Computed values

| Formula | Space group | Theory | Remark | Magnetic moment [μB/atom] |
|---|---|---|---|---|
| Lu3CdN | Pm-3m, no. 221 | r2SCAN meta-GGA | - | 0.0 |
| AcBi2NiReO9 | P21 | r²SCAN+U | the magnetic order is undecided | 0.1 |
| La4Fe3O12 | C2, no. 5 | r²SCAN+U | - | 0.5 |
| LiLaH3 | Pm-3m, no. 221 | DFT (PBE) | - | 0.0 |
| La3Si2B12 | Cmmm | r2SCAN meta-GGA | - | 0.0 |
| PrMnCo4 | P-6m2, no. 187 | r2SCAN meta-GGA | 4f moments left out | 1.6 |
| C15b CaMgNi4 | - | DFT (PBEsol) | - | 0.0 |
| Ba3BeS4 | I-43m, no. 217 | HSE06 hybrid DFT | - | 0.0 |
| LaCrSbO6 | C2 | r²SCAN+U | - | 0.0 |
| Y2Hf4O11 | C2, no. 5 | DFT (PBE) | - | 0.0 |
| CsPSO6 | P21, no. 4 | r²SCAN+rVV10 | - | 0.0 |
| calcium stannate (CaSnO3) | R-3, no. 148 | DFT (PBE) | - | 0.0 |